First-principles data

We ran DFT-PBEsol on O5TiW (C2, monoclinic) (lattice parameters set to HfWO5 values) and found that its hole mass (harmonic mean over directions) is 2.372 m_e. When spinel CdLu2Se4 (+1.5% biaxial strain parallel to (110)) is calculated with DFT-PBE, the hole mass (harmonic mean over directions) is 0.276 m_e, the energy relative to the unstrained cell is 3.758 meV/atom and the mean in-plane stress, positive in tension is 1.318 GPa. When Pb7Bi4Se13 (C2/m) is calculated with DFT (LDA), the hole mass (harmonic mean over directions) is 1.108 m_e. We ran DFT-PBE on β-Ge3N4 (P63/m) (remark: doubtful) and found that its hole mass (harmonic mean over directions) is 6.383 m_e.